Computed values

Crystal, Method, Remark, Base-10 logarithm of the forward reaction rate constant in s⁻¹ at 200 °C, Base-10 logarithm of the forward reaction rate constant in s⁻¹ at 300 °C, Base-10 logarithm of the forward reaction rate constant in s⁻¹ at 400 °C, "lg(k_rev/s⁻¹) at 300 °C, site-normalised, unit coverages", Common logarithm of the reaction probability per molecule striking the surface from the gas at 300 °C
elementary step C2H2* → 2CH* on the Ru(0001) surface, harmonic transition-state theory on r2SCAN+rVV10//rev-vdW-DF2, the same calculation in rev-vdW-DF2 missed its lab check on barriers, 4.5, 6.0, 7.0, 1.0, 0.0
dissociation of adsorbed CH2NH into adsorbed CHNH and H on Mo(321), harmonic transition-state theory on RPBE//rev-vdW-DF2, -, 9.3, 10.0, 10.5, 5.2, 0.0